Crystal, Case, Functional, Remark, Closest B-Mo separation at the solute atom [Å], Closest B-Ti separation at the solute atom [Å], net Bader charge of the B solute [e], Hirshfeld magnetic moment of the B solute [Bohr magnetons], B solute Voronoi volume [Å^3]
"B at the Mo/TiN coincidence phase boundary, (110) plane of Mo against the Ti-terminated (111) plane of TiN", "most stable site, one solute atom per 0.98 nm², matched at 14:13 surface cells, rotated by 0.8°, TiN strained by 0.2% and -2.7%", DFT-r2SCAN, "an idealized interface, with no sites tried inside the TiN", 2.04, 2.11, -1.46, 0.00, 10.2